* ScZr2InN in P4/mmm, neutral indium vacancy defect, 30-atom cell, from the pure elements: TM (remark: doubtful: it includes the strain energy of another functional's geometry) formation energy 3.58 eV
* SnGe5Se3Te3 in Cm, neutral Se-on-Ge antisite (site 5 of 5), 36-atom cell, from the pure elements: DFT-HSE06 (remark: doubtful: it includes the strain energy of another functional's geometry) formation energy 1.54 eV
* W2S3Te in P2/m, neutral S vacancy (site 2 of 3), 24-atom cell, from the pure elements: LAK (remark: doubtful: it includes the strain energy of another functional's geometry) formation energy 3.23 eV
* ordered Cd0.8Zn0.2S0.8Se0.2 in Cm, neutral selenium on the cadmium site (site 3 of 4), 30-atom cell, from the pure elements: DFT (LDA) (remark: doubtful: it includes the strain energy of another functional's geometry) formation energy 2.70 eV